Relaxed structures from a DFT study of these cases:
- an O vacancy with 2 N in place of 2 O beside it near the interface of amorphous HfO2 on amorphous In2O3
- an O vacancy near the interface of amorphous HfO2 on amorphous In2O3

They can include metastable forms and reference structures, such as a clean host or a free molecule. Learned potentials proposed many of the starting structures, and made any amorphous part.

A periodic cell (Hf40In52N2O155, charge +3, net moment 1 μB), relaxed in r2SCAN:
249
Lattice="11 0 0 0 11 0 0 0 26.2338" pbc="T T T"
O 7.813 3.676 0.001
Hf 7.724 8.125 0.211
Hf 5.744 5.405 0.343
O 9.556 7.144 0.251
O 5.828 9.413 0.312
O 0.012 4.584 0.444
In 1.877 5.656 0.473
O 4.009 6.347 0.473
In 9.835 0.234 0.642
O 1.06 0.863 0.557
O 7.746 0.879 0.734
O 2.739 3.668 1.001
O 2.745 9.699 1.071
In 4.173 8.239 1.254
In 5.743 0.316 1.399
In 0.773 2.913 1.43
O 3.802 1.262 1.593
O 6.69 7.023 1.605
O 8.691 9.352 1.639
In 10.781 8.271 1.804
O 9.923 1.983 1.929
O 1.614 7.222 1.998
In 7.96 2.865 2.06
O 5.627 4.564 2.144
In 2.119 0.157 2.412
O 6.152 1.993 2.616
In 4.219 3.069 2.666
O 1.034 4.754 2.95
O 0.221 10.145 2.987
O 8.26 4.666 3.209
O 1.403 1.947 3.311
O 4.329 7.458 3.272
In 7.543 9.229 3.306
O 5.672 10.206 3.307
In 6.468 5.968 3.452
In 10.185 5.35 3.652
In 2.419 6.391 3.713
O 10.092 7.483 3.719
In 10.333 1.417 3.955
O 8.294 1.952 4.126
O 3.513 4.518 4.197
O 2.722 10.444 4.435
O 7.105 7.643 4.474
In 6.424 0.969 4.558
O 4.459 2.054 4.574
In 1.579 3.617 4.706
In 4.32 8.983 4.742
O 10.441 3.41 4.82
In 0.746 9.413 4.886
O 7.93 10.386 4.993
O 2.288 7.973 5.201
In 8.285 3.637 5.438
O 6.418 5.093 5.435
O 1.255 5.574 5.616
In 8.877 7.547 5.583
O 10.804 0.351 5.676
O 9.235 5.541 5.72
In 3.313 0.883 5.846
In 4.835 3.772 5.799
O 6.683 2.447 6.22
O 5.109 10.771 6.225
N 1.762 2.208 6.335
O 10.384 8.766 6.415
O 4.636 7.972 6.598
In 9.032 10.487 6.692
In 2.649 6.688 6.932
In 10.72 5.064 7.083
In 6.013 6.388 7.149
O 7.596 7.897 7.219
O 4.198 5.22 7.283
O 4.134 2.399 7.359
O 9.565 3.192 7.436
In 0.165 1.776 7.615
In 5.918 1.374 7.824
In 5.668 9.365 7.92
O 1.553 4.878 8.135
O 7.38 10.805 8.11
N 10.472 10.91 8.25
O 10.181 6.626 8.462
In 3.028 3.583 8.623
O 7.285 5.177 8.62
O 1.797 7.601 8.575
In 0.167 8.841 8.602
O 4.5 0.01 9.017
In 8.207 7.156 9.128
O 5.878 7.657 9.116
In 8.63 3.482 9.345
O 1.547 2.074 9.382
O 6.525 2.389 9.572
O 9.388 8.916 9.741
In 0.837 5.934 9.789
In 2.567 0.303 9.919
O 10.458 4.275 9.914
In 8.434 10.789 10.063
In 6.007 4.508 10.174
O 4.035 4.127 10.277
O 1.293 9.817 10.407
O 9.274 1.738 10.544
O 6.516 10.019 10.81
In 5.505 0.882 10.872
In 0.313 2.828 11.1
O 7.841 7.297 11.218
In 5.594 8.001 11.18
O 7.808 4.241 11.29
O 3.493 7.393 11.318
O 0.362 7.118 11.421
O 3.57 1.115 11.522
O 1.644 4.718 11.52
O 5.695 5.896 11.734
In 9.602 8.254 11.835
In 1.901 8.529 11.948
In 3.641 5.395 12.03
O 8.931 10.271 12.104
In 8.249 2.579 12.439
O 6.717 1.188 12.478
O 0.915 1.545 12.729
O 10.198 3.649 12.842
In 7.601 5.828 12.763
In 0.171 5.483 12.93
In 2.981 2.298 13.16
O 4.452 3.703 13.151
O 5.728 8.699 13.198
O 0.118 9.001 13.282
In 7.102 10.259 13.256
O 9.437 6.738 13.408
In 10.42 10.949 13.371
O 2.987 9.052 13.644
O 9.242 1.565 14.017
O 7.202 3.51 14.178
O 1.576 3.912 14.188
O 3.949 6.082 14.188
Hf 0.082 2.639 14.611
O 6.665 6.04 14.598
O 3.647 1.031 14.655
O 0.765 6.456 14.691
Hf 4.464 8.085 14.738
O 8.665 9.248 14.681
Hf 5.38 4.327 14.846
In 2.223 10.493 14.884
O 0.469 0.553 15.142
Hf 10.299 7.922 15.091
O 6.888 0.36 15.152
Hf 2.385 5.505 15.527
Hf 7.923 2.224 15.622
O 9.671 3.637 15.65
O 1.028 8.869 15.78
O 3.565 3.871 15.929
O 6.07 8.414 15.89
O 3.783 9.765 16.139
Hf 4.919 0.642 16.237
O 9.186 6.495 16.229
O 5.886 2.611 16.261
O 3.217 7.225 16.3
Hf 7.102 6.85 16.466
Hf 8.084 10.106 16.485
O 9.164 0.831 16.58
O 0.908 2.474 16.587
O 5.666 5.367 16.741
O 10.085 9.243 16.837
Hf 9.376 4.739 17.305
Hf 0.099 0.848 17.447
O 1.71 5.069 17.366
O 8.03 3.228 17.478
Hf 2.295 8.565 17.463
O 6.277 10.738 17.483
O 3.657 1.191 17.652
Hf 2.571 3.159 17.674
O 7.881 8.396 17.697
O 1.478 10.436 17.88
Hf 6.243 3.998 18.032
O 0.683 7.505 18.132
O 7.651 5.628 18.246
O 4.401 3.454 18.564
O 10.603 4.481 18.793
O 8.547 10.375 18.793
Hf 9.988 8.616 18.869
O 10.07 1.616 19.048
O 1.496 1.712 18.96
Hf 6.613 9.689 19.131
O 3.189 9.104 19.203
O 5.869 7.857 19.325
Hf 2.943 0.197 19.406
Hf 1.212 5.848 19.371
O 3.136 6.362 19.5
O 2.146 3.932 19.644
O 9.038 7.238 19.895
O 4.999 10.728 19.917
O 6.141 4.471 20.093
Hf 0.237 2.967 20.16
Hf 7.151 6.407 20.223
O 10.531 9.943 20.263
Hf 8.962 0.609 20.443
Hf 4.116 3.668 20.544
Hf 4.049 7.705 20.493
O 7.227 1.809 20.599
O 0.47 7.459 20.605
O 3.681 1.707 20.791
O 7.237 10.249 21.047
O 0.297 4.929 21.184
O 1.94 10.775 21.214
O 8.455 5.136 21.265
O 9.595 2.497 21.367
O 5.486 6.679 21.466
Hf 5.662 0.779 21.554
Hf 0.866 9.116 21.728
Hf 7.474 3.499 21.844
Hf 9.909 6.537 21.844
O 1.109 2.484 21.997
O 3.218 4.738 21.973
O 7.814 7.584 22.003
O 2.79 8.091 22.006
O 5.393 2.849 22.158
O 9.349 0.135 22.39
O 10.028 8.532 22.629
O 4.275 10.925 22.728
Hf 2.495 1.081 22.823
Hf 8.079 9.562 22.892
Hf 1.342 4.451 23.016
O 6.464 4.813 23.166
O 0.707 6.485 23.162
Hf 10.249 1.8 23.31
Hf 6.457 6.835 23.361
O 6.805 0.349 23.51
O 8.229 2.819 23.547
Hf 4.459 4.41 23.622
O 6.174 8.864 23.622
O 0.837 0.608 23.84
O 3.011 2.838 23.81
O 1.179 9.054 23.801
O 9.289 6.268 23.892
O 4.539 6.462 23.889
O 10.791 3.668 24.022
Hf 2.63 7.326 23.971
O 2.516 5.233 24.515
Hf 5.038 10.311 24.529
Hf 10.494 7.877 24.668
O 8.603 9.004 24.79
O 3.165 0.448 24.851
O 3.537 8.911 24.932
O 9.373 1.154 25.041
Hf 7.438 1.785 25.111
In 9.437 4.758 25.346
O 6.912 6.571 25.359
O 5.038 3.848 25.491
Hf 1.766 10.139 25.512
O 5.509 1.095 25.598
O 1.295 7.364 25.585
In 3.576 2.243 25.872
O 10.885 9.505 26.211

A periodic cell (Hf40In52N2O155, charge +3, net moment 1 μB), relaxed in r2SCAN:
249
Lattice="11 0 0 0 11 0 0 0 26.2338" pbc="T T T"
Hf 7.713 8.143 0.187
O 5.856 9.48 0.246
Hf 5.577 5.489 0.308
O 9.531 7.149 0.279
O 10.985 4.551 0.45
O 1.081 0.801 0.533
In 1.853 5.611 0.461
O 3.882 6.445 0.541
In 9.823 0.194 0.622
O 7.753 0.849 0.714
O 2.717 3.645 0.976
O 2.727 9.561 1.149
In 0.76 2.817 1.287
In 5.767 0.355 1.372
In 4.374 8.297 1.377
O 3.804 1.243 1.569
O 6.471 7.21 1.617
O 8.654 9.348 1.646
In 10.668 8.319 1.827
O 9.911 1.953 1.88
In 7.969 2.911 2.026
O 5.57 4.634 2.101
O 1.477 7.144 2.075
In 2.129 0.148 2.404
O 6.149 2.047 2.578
In 4.202 3.081 2.637
O 1.071 5.037 2.895
O 0.21 10.16 2.938
O 8.252 4.785 3.021
O 1.418 2.037 3.216
O 5.646 10.21 3.241
In 7.515 9.245 3.334
In 6.48 5.987 3.427
O 4.286 7.513 3.386
In 10.136 5.415 3.607
O 10.076 7.542 3.745
In 10.323 1.468 3.904
In 2.47 6.452 3.852
O 8.28 2.064 4.104
O 3.495 4.516 4.177
O 2.666 10.495 4.418
In 6.404 1.016 4.529
O 4.439 2.069 4.546
O 7.141 7.632 4.478
O 10.462 3.493 4.633
In 1.571 3.65 4.673
In 4.274 9.062 4.836
In 0.692 9.462 4.876
O 7.902 10.478 4.96
O 2.246 8.047 5.279
O 6.431 5.081 5.404
In 8.28 3.649 5.503
O 10.798 0.399 5.591
O 1.296 5.58 5.628
In 8.884 7.542 5.649
O 9.26 5.53 5.678
In 3.264 0.934 5.84
In 4.828 3.783 5.79
O 6.652 2.44 6.215
O 5.018 10.75 6.168
N 1.679 2.238 6.327
O 10.345 8.83 6.405
O 4.604 7.975 6.658
In 9.015 10.565 6.673
In 2.635 6.746 7.02
In 10.741 5.044 7.089
In 6 6.381 7.163
O 7.56 7.869 7.233
O 4.103 2.41 7.344
O 4.194 5.232 7.257
O 9.556 3.198 7.366
In 0.123 1.673 7.635
In 5.885 1.378 7.83
In 5.663 9.356 7.97
O 7.284 10.789 8.067
O 1.598 4.99 8.155
N 10.183 0 8.402
O 10.126 6.579 8.398
In 3.001 3.603 8.626
O 7.271 5.159 8.614
O 1.704 7.716 8.594
In 0.128 9.032 8.614
O 4.5 0.01 9.021
In 8.198 7.135 9.15
O 5.872 7.633 9.15
In 8.632 3.489 9.329
O 1.555 2.082 9.369
O 6.538 2.401 9.56
O 10.484 4.276 9.821
In 0.762 6.016 9.775
O 9.401 8.805 9.78
In 2.595 0.337 9.955
In 8.607 10.818 9.964
In 6.01 4.509 10.196
O 4.034 4.139 10.267
O 1.277 9.897 10.471
O 9.282 1.835 10.627
O 6.604 10.025 10.81
In 5.576 0.862 10.861
In 0.304 2.87 11.085
In 5.622 8.007 11.21
O 7.822 4.27 11.287
O 7.822 7.291 11.26
O 3.502 7.421 11.324
O 3.639 1.124 11.529
O 1.63 4.745 11.501
O 0.362 7.138 11.457
O 5.684 5.892 11.759
In 9.586 8.264 11.861
In 3.627 5.411 12.016
In 1.904 8.548 11.954
O 8.978 10.31 12.073
In 8.258 2.596 12.435
O 6.702 1.225 12.519
O 0.95 1.586 12.711
O 10.214 3.681 12.847
In 7.61 5.817 12.784
In 0.195 5.504 12.95
In 3.014 2.295 13.15
O 4.452 3.726 13.155
O 5.734 8.74 13.217
In 7.14 10.285 13.219
In 10.488 0.002 13.292
O 0.117 9.023 13.308
O 9.447 6.744 13.434
O 2.984 9.044 13.665
O 9.268 1.581 14.012
O 7.221 3.554 14.18
O 1.586 3.941 14.199
O 3.953 6.093 14.201
Hf 0.097 2.659 14.606
O 6.659 6.075 14.606
O 3.657 1.04 14.662
O 0.779 6.482 14.711
Hf 4.485 8.092 14.743
O 8.637 9.222 14.689
Hf 5.383 4.349 14.843
In 2.24 10.496 14.903
O 0.485 0.559 15.12
Hf 10.299 7.946 15.085
O 6.907 0.374 15.153
Hf 2.394 5.517 15.536
Hf 7.939 2.239 15.608
O 9.693 3.657 15.654
O 1.052 8.855 15.796
O 3.574 3.879 15.938
O 6.067 8.416 15.93
Hf 4.939 0.65 16.229
O 3.802 9.772 16.151
O 5.901 2.624 16.255
O 9.209 6.515 16.256
O 3.235 7.23 16.321
Hf 7.114 6.857 16.471
Hf 8.093 10.119 16.473
O 9.17 0.847 16.574
O 0.917 2.467 16.588
O 5.679 5.375 16.747
O 10.117 9.312 16.83
Hf 9.396 4.746 17.311
Hf 0.108 0.824 17.422
O 1.72 5.073 17.381
O 8.046 3.236 17.472
Hf 2.317 8.557 17.489
O 6.288 10.739 17.479
O 3.682 1.199 17.654
Hf 2.583 3.154 17.667
O 7.895 8.399 17.718
O 1.525 10.438 17.86
Hf 6.255 3.998 18.025
O 0.691 7.519 18.174
O 7.661 5.628 18.254
O 4.412 3.463 18.565
O 10.617 4.469 18.809
Hf 9.955 8.615 18.827
O 8.546 10.382 18.787
O 10.093 1.588 19.04
O 1.512 1.698 18.956
Hf 6.616 9.679 19.118
O 3.201 9.078 19.24
Hf 2.96 0.189 19.395
Hf 1.226 5.838 19.389
O 5.882 7.843 19.367
O 3.162 6.327 19.541
O 2.156 3.917 19.654
O 9.085 7.2 19.895
O 5.009 10.73 19.9
O 6.16 4.46 20.097
Hf 0.255 2.945 20.15
Hf 7.174 6.394 20.226
O 10.536 9.894 20.25
Hf 8.975 0.593 20.428
Hf 4.121 3.665 20.538
Hf 4.071 7.674 20.53
O 7.241 1.788 20.59
O 0.534 7.409 20.678
O 3.692 1.701 20.787
O 7.24 10.227 21.038
O 0.311 4.903 21.204
O 1.955 10.749 21.209
O 8.467 5.122 21.282
O 9.612 2.476 21.353
Hf 5.668 0.767 21.538
O 5.511 6.643 21.516
Hf 0.879 9.095 21.737
Hf 7.494 3.474 21.831
Hf 9.931 6.518 21.847
O 1.122 2.459 21.999
O 3.234 4.728 21.995
O 7.837 7.574 21.992
O 2.822 8.049 22.057
O 5.408 2.836 22.153
O 9.362 0.106 22.371
O 10.046 8.512 22.646
O 4.287 10.907 22.716
Hf 2.503 1.046 22.818
Hf 8.083 9.542 22.874
Hf 1.351 4.425 23.023
O 6.502 4.764 23.2
O 0.672 6.434 23.237
Hf 10.272 1.76 23.288
Hf 6.533 6.783 23.384
O 6.818 0.305 23.492
O 8.26 2.775 23.52
Hf 4.49 4.372 23.614
O 6.194 8.812 23.635
O 0.85 0.557 23.813
O 3.034 2.802 23.812
O 1.196 9 23.822
O 9.228 6.259 23.899
O 10.812 3.623 24.037
O 4.607 6.405 23.998
Hf 2.666 7.292 24.01
O 2.526 5.205 24.528
Hf 5.062 10.29 24.515
Hf 10.5 7.846 24.678
O 8.606 8.993 24.79
O 3.17 0.392 24.868
O 3.563 8.885 24.929
O 9.4 1.103 25.018
Hf 7.47 1.751 25.089
In 9.421 4.708 25.306
O 6.928 6.536 25.422
O 5.002 3.867 25.52
Hf 1.807 10.05 25.539
O 5.518 1.118 25.554
O 1.307 7.354 25.629
In 3.593 2.212 25.85
O 7.868 3.58 26.182
O 10.887 9.475 26.207

A periodic cell (Hf40In52N2O155, charge +4), relaxed in r2SCAN:
249
Lattice="11 0 0 0 11 0 0 0 26.2338" pbc="T T T"
O 7.795 3.726 0.043
O 9.574 7.107 0.238
Hf 7.712 8.099 0.212
Hf 5.862 5.315 0.341
O 5.837 9.353 0.343
O 0.051 4.546 0.442
In 1.933 5.596 0.406
O 4.09 6.245 0.439
O 1.029 0.866 0.57
In 9.828 0.219 0.671
O 7.752 0.888 0.76
O 2.756 3.623 1.023
O 2.716 9.647 1.036
In 4.119 8.159 1.157
In 5.756 0.259 1.428
In 0.776 2.899 1.49
O 3.813 1.211 1.606
O 6.795 6.894 1.576
O 8.702 9.324 1.627
In 10.817 8.204 1.75
O 9.914 1.966 2.022
O 1.665 7.141 1.954
In 7.946 2.862 2.103
O 5.69 4.477 2.158
In 2.081 0.111 2.352
O 6.179 1.916 2.673
In 4.244 3.024 2.66
O 0.21 10.077 2.93
O 1.013 4.663 2.98
O 4.385 7.334 3.184
O 8.301 4.638 3.251
In 7.621 9.26 3.333
O 1.448 1.876 3.382
In 6.49 5.953 3.442
O 5.708 10.16 3.355
In 10.214 5.324 3.738
In 2.438 6.306 3.673
O 10.238 7.487 3.775
In 10.321 1.427 4.031
O 3.501 4.487 4.18
O 2.755 10.225 4.24
O 8.272 1.985 4.291
O 7.186 7.632 4.441
In 6.402 0.959 4.617
O 4.428 2.063 4.587
In 4.382 8.835 4.637
In 1.616 3.542 4.764
In 0.704 9.211 4.773
O 10.513 3.366 4.959
O 7.982 10.414 5.016
O 2.325 7.863 5.161
O 6.379 5.109 5.426
In 3.219 0.695 5.54
In 8.207 3.669 5.525
O 1.243 5.503 5.614
In 8.898 7.546 5.645
O 10.972 0.363 5.674
O 9.216 5.527 5.717
In 4.745 3.823 5.812
O 5.092 10.883 6.225
O 6.483 2.548 6.302
O 10.399 8.794 6.401
N 2.141 2.186 6.516
O 4.683 8.011 6.546
In 9.123 10.565 6.687
In 2.593 6.669 6.948
In 10.698 4.973 7.074
O 3.407 2.596 7.219
In 6.004 6.391 7.164
O 7.573 7.909 7.221
O 4.205 5.25 7.337
O 9.557 3.131 7.441
In 0.25 1.692 7.578
In 5.845 1.332 7.811
In 5.769 9.354 7.842
O 1.538 4.972 8.144
O 7.354 10.816 8.074
N 10.281 0.024 8.402
O 10.101 6.542 8.375
O 1.709 7.668 8.527
O 7.285 5.19 8.599
In 0.196 9.043 8.601
In 2.874 3.702 8.914
O 4.486 0.14 8.981
In 8.217 7.156 9.127
O 5.858 7.677 9.097
In 8.632 3.482 9.344
O 1.499 2.096 9.443
O 6.487 2.439 9.491
O 9.437 8.836 9.749
In 0.702 6.025 9.754
O 10.456 4.283 9.913
In 2.587 0.362 9.954
In 8.625 10.834 9.964
In 6.029 4.557 10.166
O 4.109 4.018 10.41
O 1.33 9.857 10.381
O 9.233 1.831 10.634
In 5.55 0.943 10.833
O 6.54 10.066 10.814
In 0.248 2.821 11.143
In 5.591 8.047 11.148
O 7.825 7.333 11.212
O 7.798 4.28 11.298
O 3.493 7.422 11.267
O 0.358 7.136 11.444
O 3.622 1.103 11.545
O 1.66 4.751 11.46
O 5.681 5.942 11.709
In 9.597 8.285 11.852
In 1.9 8.553 11.914
In 3.635 5.436 12.049
O 8.941 10.313 12.057
O 6.668 1.275 12.496
In 8.24 2.622 12.468
In 7.595 5.878 12.746
O 0.956 1.611 12.774
O 10.186 3.696 12.875
In 0.199 5.505 12.933
In 2.992 2.312 13.139
O 4.448 3.731 13.172
O 5.761 8.697 13.189
In 7.065 10.323 13.15
O 0.157 9.008 13.278
O 9.436 6.769 13.415
O 3.038 9.078 13.574
In 10.235 10.838 13.606
O 9.238 1.601 14.039
O 7.212 3.499 14.228
O 1.575 3.978 14.186
O 3.897 6.132 14.152
Hf 0.111 2.652 14.59
O 6.61 6.025 14.56
O 8.788 9.378 14.629
O 3.623 1.038 14.654
O 0.759 6.448 14.735
Hf 4.442 8.109 14.709
In 2.194 10.49 14.797
Hf 5.388 4.283 14.855
O 6.877 0.347 15.127
Hf 10.356 7.918 15.124
O 0.464 0.576 15.178
Hf 2.404 5.507 15.53
Hf 7.934 2.2 15.65
O 9.679 3.595 15.688
O 6.182 8.441 15.749
O 1.04 8.929 15.755
O 3.57 3.863 15.928
O 3.792 9.76 16.089
Hf 4.905 0.644 16.218
O 9.13 6.447 16.192
O 5.882 2.589 16.274
O 3.282 7.219 16.313
Hf 7.097 6.786 16.418
Hf 8.035 10.069 16.459
O 9.16 0.764 16.598
O 0.941 2.505 16.576
O 5.669 5.335 16.736
O 9.871 9.009 16.918
Hf 9.371 4.723 17.309
O 1.756 5.075 17.385
Hf 2.277 8.599 17.367
Hf 0.098 0.9 17.451
O 8.031 3.205 17.508
O 6.269 10.765 17.49
O 3.611 1.141 17.638
O 7.657 8.394 17.647
Hf 2.583 3.155 17.674
Hf 6.249 3.979 18.049
O 1.306 10.387 17.987
O 0.74 7.476 18.096
O 7.644 5.624 18.242
O 4.419 3.4 18.57
O 10.622 4.486 18.783
O 8.564 10.301 18.83
O 1.486 1.722 18.963
Hf 10.143 8.643 18.967
O 10.046 1.632 19.054
O 3.18 9.109 19.141
Hf 6.607 9.713 19.144
Hf 1.25 5.844 19.344
O 5.864 7.878 19.334
Hf 2.921 0.192 19.412
O 2.154 3.924 19.648
O 3.173 6.319 19.556
O 9.03 7.299 19.854
O 4.977 10.718 19.94
O 6.136 4.487 20.097
Hf 0.229 2.979 20.161
Hf 7.159 6.422 20.207
O 10.544 10.015 20.364
Hf 8.962 0.604 20.459
Hf 4.115 3.676 20.542
Hf 4.038 7.743 20.463
O 7.224 1.818 20.602
O 0.453 7.526 20.551
O 3.68 1.709 20.799
O 7.224 10.268 21.071
O 0.302 4.953 21.169
O 8.469 5.151 21.237
O 1.965 10.777 21.232
O 9.593 2.508 21.384
O 5.49 6.723 21.444
Hf 5.654 0.793 21.555
Hf 7.485 3.51 21.841
Hf 9.911 6.554 21.833
Hf 0.882 9.138 21.759
O 1.107 2.497 22.001
O 3.216 4.725 21.983
O 7.829 7.583 22.003
O 2.793 8.115 21.994
O 5.394 2.858 22.161
O 9.316 0.164 22.427
O 10.032 8.542 22.638
O 4.282 10.939 22.748
Hf 2.499 1.096 22.827
Hf 8.081 9.57 22.907
Hf 1.339 4.456 22.996
O 6.465 4.833 23.136
O 0.735 6.511 23.114
Hf 10.244 1.814 23.33
Hf 6.439 6.851 23.342
O 6.807 0.357 23.552
O 8.213 2.833 23.565
Hf 4.468 4.399 23.617
O 6.176 8.875 23.625
O 0.834 0.607 23.834
O 3.022 2.832 23.824
O 4.523 6.462 23.843
O 1.19 9.052 23.81
O 9.334 6.258 23.88
Hf 2.632 7.321 23.946
O 10.791 3.688 24.024
O 2.518 5.224 24.504
Hf 5.041 10.311 24.533
Hf 10.496 7.874 24.661
O 8.605 8.986 24.797
O 3.162 0.441 24.861
O 3.546 8.889 24.938
O 9.377 1.187 25.078
Hf 7.432 1.781 25.12
O 6.92 6.56 25.325
In 9.454 4.776 25.372
O 5.085 3.792 25.463
Hf 1.757 10.136 25.493
O 5.516 1.055 25.642
O 1.298 7.333 25.571
In 3.601 2.224 25.879
O 10.884 9.495 26.197

A periodic cell (Hf40In52N2O155, charge +4), relaxed in r2SCAN:
249
Lattice="11 0 0 0 11 0 0 0 26.2338" pbc="T T T"
O 7.761 3.791 0.019
Hf 7.721 8.18 0.145
O 9.553 7.174 0.241
Hf 5.728 5.43 0.317
O 5.898 9.532 0.257
In 1.83 5.572 0.396
In 9.725 0.205 0.506
O 10.961 4.538 0.475
O 1.178 0.862 0.553
O 3.941 6.338 0.635
O 7.676 1.059 0.726
In 4.314 8.336 1.034
O 2.639 3.631 1.109
O 2.588 9.493 1.163
In 5.835 0.394 1.45
In 0.651 2.808 1.471
O 8.742 9.472 1.481
O 3.882 1.245 1.633
O 6.7 7.13 1.588
In 10.822 8.33 1.695
O 9.846 1.782 1.89
In 8.014 2.992 2.076
O 5.69 4.634 2.133
O 1.078 6.679 2.286
In 2.202 0.099 2.424
In 4.259 3.171 2.583
O 6.193 2.106 2.818
O 0.27 10.037 3.04
O 0.202 3.968 3.241
O 8.241 4.829 3.177
O 4.468 7.75 3.164
In 7.979 9.157 3.325
O 6.142 10.273 3.272
O 1.292 1.713 3.392
In 10.189 5.662 3.401
In 6.489 6.137 3.427
In 2.725 6.678 3.547
O 9.749 7.702 3.614
In 10.303 1.061 3.845
O 3.475 4.826 3.973
O 8.597 2.247 4.216
O 2.904 10.251 4.348
In 6.79 0.992 4.516
O 3.692 2.456 4.508
In 1.724 3.559 4.553
O 7.077 7.831 4.595
In 4.834 9.145 4.737
O 8.627 10.662 4.698
In 0.913 9.289 4.902
O 2.271 7.778 5.248
O 6.349 5.255 5.394
In 8.108 3.863 5.455
O 9.441 5.489 5.571
O 0.269 0.309 5.691
In 3.299 0.826 5.708
In 4.719 3.899 5.702
O 1.169 5.26 5.67
In 8.896 7.46 5.732
O 5.269 0.071 5.807
O 6.468 2.592 5.955
O 1.004 2.457 6.31
O 10.424 8.767 6.375
N 1.26 1.029 6.468
O 4.869 8.263 6.643
In 9.165 10.525 6.708
In 2.441 6.51 6.913
O 3.969 2.389 7.19
O 9.278 3.132 7.201
In 10.721 4.781 7.172
O 4.161 5.286 7.203
In 5.937 6.477 7.196
O 7.685 7.821 7.368
In 5.843 1.386 7.577
O 7.34 10.869 7.744
In 10.989 1.818 8.239
O 1.643 4.912 8.237
In 5.908 9.331 8.214
O 7.216 5.1 8.546
O 1.653 7.63 8.48
N 10.195 10.929 8.467
In 3.043 3.507 8.648
O 10.106 6.181 8.614
In 0.215 9.055 8.69
O 4.537 10.998 8.768
In 8.501 3.36 9.235
In 8.251 6.963 9.234
O 5.826 7.44 9.185
O 6.449 2.387 9.361
O 10.619 3.594 9.386
O 1.751 1.964 9.489
In 2.73 0.161 9.835
In 0.895 6.049 9.803
O 9.488 8.66 9.81
In 8.657 10.689 9.998
In 5.982 4.526 10.16
O 4.035 4.024 10.32
O 6.623 9.923 10.276
O 1.385 9.786 10.418
In 5.703 0.794 10.638
O 9.134 1.708 10.581
In 0.408 2.869 11.179
O 7.84 4.216 11.169
In 5.588 7.834 11.228
O 7.789 7.198 11.29
O 3.433 7.296 11.289
O 3.814 0.793 11.449
O 1.546 4.728 11.441
O 0.367 7.098 11.505
O 5.665 5.766 11.827
In 9.558 8.181 11.926
In 1.905 8.508 12.014
In 3.574 5.323 12.058
O 8.839 10.189 12.112
O 6.683 1.107 12.394
In 8.229 2.535 12.366
O 10.176 3.673 12.744
O 1.123 1.691 12.779
In 7.623 5.693 12.838
In 3.207 2.045 12.965
In 0.156 5.509 13.049
O 5.73 8.731 13.111
O 4.364 3.671 13.188
O 0.119 9.002 13.328
In 7.056 10.274 13.353
O 9.413 6.712 13.487
O 3.077 9.066 13.613
In 10.148 10.801 13.653
O 9.244 1.627 13.988
O 7.191 3.59 14.069
O 3.931 6.101 14.188
O 1.44 4.131 14.254
Hf 0.142 2.662 14.573
O 6.623 6.09 14.623
O 3.66 0.992 14.651
O 8.758 9.401 14.711
Hf 5.329 4.378 14.848
O 0.763 6.555 14.78
Hf 4.494 8.122 14.774
In 2.215 10.471 14.859
O 0.458 0.566 15.127
O 6.873 0.429 15.158
Hf 10.438 8.037 15.233
Hf 7.93 2.305 15.586
O 9.674 3.692 15.597
Hf 2.381 5.566 15.562
O 6.212 8.527 15.785
O 1.171 8.902 15.765
O 3.531 3.907 15.938
O 3.849 9.786 16.126
Hf 4.906 0.672 16.245
O 5.885 2.69 16.214
O 9.191 6.592 16.295
O 3.334 7.242 16.353
Hf 7.114 6.898 16.478
O 9.111 0.911 16.564
O 0.889 2.475 16.565
Hf 8.049 10.152 16.552
O 5.654 5.42 16.75
O 10.025 9.455 16.939
Hf 9.394 4.778 17.271
Hf 0.064 0.818 17.417
O 8.023 3.296 17.437
O 1.688 5.108 17.395
Hf 2.268 8.589 17.416
O 6.238 10.782 17.506
O 3.639 1.242 17.647
Hf 2.539 3.174 17.665
O 7.801 8.426 17.784
O 1.514 10.482 17.881
Hf 6.225 4.04 18.019
O 0.636 7.542 18.123
O 7.642 5.659 18.25
O 4.373 3.51 18.557
O 10.575 4.498 18.801
Hf 9.915 8.671 18.835
O 8.455 10.44 18.828
O 1.456 1.734 18.948
O 10.044 1.617 19.039
O 3.134 9.096 19.24
Hf 6.544 9.726 19.157
Hf 2.896 0.215 19.383
Hf 1.182 5.875 19.37
O 5.809 7.888 19.377
O 3.13 6.295 19.579
O 2.099 3.942 19.66
O 9.064 7.22 19.906
O 4.938 10.794 19.892
Hf 0.204 2.981 20.136
O 6.122 4.513 20.088
Hf 7.142 6.446 20.19
O 10.498 9.95 20.254
Hf 8.911 0.659 20.435
Hf 4.064 3.747 20.527
Hf 4.008 7.702 20.508
O 7.184 1.861 20.598
O 0.515 7.463 20.65
O 3.646 1.771 20.789
O 7.155 10.304 21.074
O 0.256 4.959 21.207
O 1.915 10.807 21.218
O 8.394 5.195 21.313
O 9.557 2.541 21.356
Hf 5.588 0.85 21.506
O 5.468 6.669 21.496
Hf 0.855 9.139 21.716
Hf 7.425 3.547 21.842
Hf 9.893 6.572 21.827
O 1.066 2.511 22.007
O 3.178 4.764 22.024
O 7.793 7.658 21.984
O 2.804 8.105 22.067
O 5.347 2.909 22.165
O 9.314 0.171 22.377
O 10.036 8.566 22.628
O 4.258 10.957 22.713
Hf 2.452 1.102 22.816
Hf 8.055 9.595 22.873
Hf 1.302 4.473 23.012
O 0.68 6.509 23.235
Hf 10.219 1.836 23.281
O 6.435 4.815 23.25
Hf 6.448 6.848 23.33
O 6.779 0.395 23.547
O 8.211 2.884 23.54
Hf 4.429 4.408 23.643
O 6.183 8.882 23.663
O 0.8 0.629 23.835
O 1.208 9.055 23.826
O 2.97 2.841 23.853
O 9.241 6.317 23.886
O 10.765 3.692 24.039
O 4.531 6.465 23.965
Hf 2.634 7.342 24.003
O 2.48 5.246 24.548
Hf 5.064 10.394 24.499
Hf 10.498 7.891 24.643
O 3.159 0.418 24.84
O 8.642 9.065 24.772
O 9.298 1.208 25.006
O 3.581 8.896 25.036
Hf 7.365 1.872 25.08
In 9.411 4.792 25.327
O 6.878 6.626 25.359
Hf 1.781 10.125 25.532
O 5.456 1.165 25.598
O 4.939 3.873 25.56
O 1.295 7.396 25.691
In 3.478 2.211 25.902
O 10.887 9.547 26.158
